Computed values

DFT (PBEsol) gives K_Cs in caesium tetrafluoroborate (CsBF₄) (space group Pnma, #62) (on 1 of 4 sublattice sites) a substitution energy of 0.2 eV.
hybrid DFT (HSE06) predicts that Al_Ni (site 1 of 2) in La438 (La₄Ni₃O₈) (space group Fmmm, #69) (on 1 of 6 sublattice sites) (remark: doubtful: the cells may be in different spin or electronic states, so their differences needn't come from the stated change) has a substitution energy of -5.8 eV.
DFT (PBEsol) gives Bi_Pd in PdNiGe (space group P4/nmm, #129) (on 1 of 8 sublattice sites) a substitution energy of 3.6 eV.
DFT (PBEsol) predicts that Al_Sn (next to 3 S and 3 Te) in Pb₄Sn₃S₂Te₅ (space group P1, #1) (on 1 of 6 sublattice sites) has a substitution energy of 0.0 eV.
hybrid DFT (HSE06) predicts that Bi_Se in FrLiHgSe₂ (space group I-4m2, #119) (on 1 of 10 sublattice sites) (remark: doubtful: it includes the strain energy of another functional's geometry) has a substitution energy of 2.2 eV.
MACE-MPA-0 (machine-learned potential) gives B substituting for N in Co3N (space group P6322) (1 in 6) a substitution energy of -0.2 eV.
r2SCAN+D3(BJ) gives Te substituting for S (site 4 of 6) in Sn2S3Se (space group P3m1) (1 in 18) a substitution energy of 0.9 eV.
DFT (LDA) gives F_O (site 1 of 3) in cadmium gallate (CdGa₂O₄) (space group Ama2, #40) (on 1 of 24 sublattice sites) (remark: doubtful: it includes the strain energy of another functional's geometry) a substitution energy of -0.3 eV.
DFT (PBEsol) gives Bi_Ta (site 2 of 2) in Ta₃W₄Mo (space group P4/mmm, #123) (on 1 of 12 sublattice sites) a substitution energy of 3.5 eV.
SOGGA predicts that Cd_Ga (site 4 of 4) in ordered GaAs₀.₅Sb₀.₅ (space group P1, #1) (on 1 of 16 sublattice sites) (remark: doubtful: it includes the strain energy of another functional's geometry) has a substitution energy of 0.9 eV.
hybrid DFT (HSE06) predicts that Cr_W in a sheet of ordered W₀.₅Mo₀.₅Te₂ (on 1 of 6 sublattice sites) (remark: doubtful: it includes the strain energy of another functional's geometry) has a substitution energy of 1.4 eV.
r2SCAN+rVV10 gives Cu_Sn in α-PbO2-type tin dioxide (space group Pbcn, #60) (on 1 of 16 sublattice sites) (remark: doubtful: it includes the strain energy of another functional's geometry) a substitution energy of 6.3 eV.